Simulation summary

MS-B86bl gives Mg4Pd2GaAl intermetallic (P-62m) (remark: doubtful: it includes the strain energy of another functional's geometry) an E − E(P-6m2 ordering) of -2.639 meV atom⁻¹.